## trigonal ZrS$_2$ (zirconium disulfide) (P$\bar{3}$m1, trigonal)
PET-OMat-S (machine-learned potential) results
remark: doubtful: it includes the strain energy of another functional's geometry
energy difference ΔE with respect to the P21/c phase: -55.53 meV atom⁻¹

## tetragonal HfO$_2$ (hafnium oxide) (P4$_2$/nmc, tetragonal)
LDA results
remark: doubtful: it includes the strain energy of another functional's geometry
energy difference ΔE with respect to the P21/c phase: 40.12 meV atom⁻¹

## paraelectric rubidium dihydrogen phosphate (I$\bar{4}$2d, tetragonal)
PBE+D3(BJ) results
remark: doubtful: it includes the strain energy of another functional's geometry
energy difference ΔE with respect to the P21/c phase: -2.56 meV atom⁻¹

## rhombohedral Pb$_2$SnTiO$_6$ (R3m, rhombohedral)
MACE-MPA-0 (machine-learned potential) results
energy difference ΔE with respect to the P21/c phase: 2.72 meV atom⁻¹